Calculated properties

Ga_Si defect near the interface between amorphous SiO2 and the amorphous InGaZnO4 beneath it, 1.8 Å into the amorphous SiO2 from interface 2, at a site bonded to 4 O
functional: DFT-HSE06
remark: one site in one model; this method missed its lab check
Fermi contact coupling of 17O at the atom carrying the most spin, charge state 0: -61.5 MHz

aqueous reaction Si(OH)3-CH3 + H2O (Si–C cleavage, low-k organosilicate cluster model), 4 further explicit waters, in pure water, an alternative to the lowest path found, dissociative path
functional: LC-ωPBE-D3(BJ)/SMD//B3LYP-D4
remark: this method missed its lab check; rough, as a constrained structure stands in for a saddle
Gibbs free energy of activation ΔG‡ at 25 °C for the greatest climb from the reactants or any previously reached minimum: 208.2 kJ mol⁻¹

gaseous MnCl2, name: manganese dichloride
functional: binary-encounter-Bethe (BEB) theory on G0W0 levels//ωB97X-D3(BJ)
remark: not checked against measurements
⟨σ_ion v⟩ for Maxwellian electrons at kT_e = 2 eV: 2e-16 m³/s
⟨σ_ion v⟩ for Maxwellian electrons at kT_e = 3 eV: 2e-15 m³/s
⟨σ_ion v⟩ for Maxwellian electrons at kT_e = 5 eV: 1.4e-14 m³/s
⟨σ_ion v⟩ for Maxwellian electrons at kT_e = 10 eV: 7.3e-14 m³/s

γ-InSe (R3m) with Br on 2% of the Se sites (3.4×10²⁰ cm⁻³), bulk layered crystal, periodic array of neutral dopants, site beside 3 In (in its layer's upper half, along z), at the undoped r2SCAN+rVV10 lattice, a competing form, site symmetry m
functional: r²SCAN+rVV10
remark: not checked against measurements
excess energy over the preferred structure with the dopant on a site of 3m symmetry: 0.05 eV
average bond length around Br: 2.962 Å
shortest nearest-neighbour bond length at the bromine atom: 2.728 Å
largest distance from Br to a nearest neighbor: 3.430 Å
Br off-centering distance: 0.19 Å
magnetic moment per dopant atom: 1 μB

α-cristobalite SiO2(101) with 4.9 single silanols per nm², band of the B-O stretch of OH bonded to B and Hf (mixed with the Si-O stretch of O bonded to B and Si; one mode per cell) at the reacting site after the step B-O-H* + HfCl4 → B-O-HfCl3* + HCl (earlier: BCl3 binds at O-H and loses Cl as HCl, then H2O replaces the grafted group's Cl with OH, releasing HCl (twice)), 1.6 nm² cell
functional: DFT-PBEsol
remark: the product may have lower forms
average bond length for the stretching mode: 1.414 Å

gas-phase ligand-exchange reaction MoHF5 + BH3 → MoH2F4 + BH2F
functional: PBE0-D3(BJ)//ωB97X-D3(BJ)
remark: not checked against measurements; a species has a lower, rearranged form
Δ_rH(298 K): -96.6 kJ mol⁻¹

amorphous Ga-Zn-O with Ga:Zn = 2:1, O atom (bonded to 3 Ga at 1.81 to 2.05 Å), defect-free, quenched sample 5
functional: DFT-r2SCAN
remark: such values missed their lab check; a learned potential made the glass
C_Q (e²qQ/h) of ¹⁷O: 4.44 MHz
EFG tensor asymmetry: 0.86

YAl3N4 (Cm), Ag incorporated on the Al sublattice, an ordered alloy, on the 2a site with 4 N neighbours at a mean 1.96 Å, with the pure elements as reservoirs
functional: DFT-HSE06
remark: not checked against measurements
E_form at the VBM (q = -2): 8.93 eV

wurtzite gallium(III) nitride, Ca incorporated on the Ga sublattice, charge +1, spin 1, about Cs symmetry, nucleus: Ga with 4 N at 1.94 to 1.95 Å, 4.68 Å from the atom with the most spin, mean of 2 alike
functional: PBEsol on HSE06 geometries
Voronoi atomic spin population ρ: 0.002 electrons

aqueous-phase oxidation of Zn(OH)(H2O)2-SH (a model cluster for ZnS) with Br2 at the Zn-S bond, 3 further explicit waters, etchant at 1 mol/L, multistep oxidation
functional: r²SCAN-D4/SMD//B3LYP-D4
remark: this method missed its lab check; the metal has fewer neighbors than in many solids, so may react far more easily than its film; the metal may hold too few waters; ωB97M-V's barriers on metals are below measured ones
Gibbs free energy of activation ΔG‡ at 25 °C for the greatest climb from the reactants or any previously reached minimum: 51.0 kJ mol⁻¹
per-bond log10 TST rate (rate in s⁻¹) for 1 M etchant at T = 25 °C: 3.9

Ge(100)-(2×1):H (one H on each dimer atom) after adsorbing 2.3 HCl per nm², reaction HCl(g) → HCl(surface, split or whole), 1.28 nm² cell
functional: r²SCAN+rVV10
remark: this method missed its lab check on metals; a rebuilt layer, which a real surface needn't reach
average reaction energy from zero to this coverage: -0.62 eV
ΔE_r averaged over the coverage interval starting at 1.6 nm⁻² and ending at this coverage: -0.47 eV

bare TiN(100) facet, reaction SiCl3* → SiCl2* + Cl* (further dissociation; following Si2Cl6 → SiCl3* + SiCl3*; the grafted Si is bonded to no atom of the surface; SiCl3 = trichlorosilyl), 1.16 nm² cell
functional: r²SCAN+rVV10
remark: not checked against measurements; its electronic state is in doubt
energy of reaction: -0.02 eV